First-principles data

Formula, System, Theory, Remark, "Infrared intensity (per cell, field normal to the surface) [km/mol]"
H-passivated Si(001)-2×1, "band of the scissor of SiH2 bonded to two Si (one mode per cell) at the reacting site before the step H* + H* → H2(g) (with both atoms from the first of two neighbouring top atoms that aren't dimerised (SiH-H and GeH-H); each site atom also has an outer H), A_cell = 2.4 nm²", rev-vdW-DF2, not checked against measurements, 15
amorphous SiO2 with 4.1 OH per nm², "band of the bend of CH bonded to two C (the 3rd highest in wavenumber of 6 such; 2 modes per cell) at the reacting site after the step O-H* + SiPh(OMe)3 → O-SiPh(OMe)2* + MeOH, 1.5 nm² cell", PBEsol, "not checked against measurements; one small patch, and a learned potential made the glass; the product may have lower forms", 14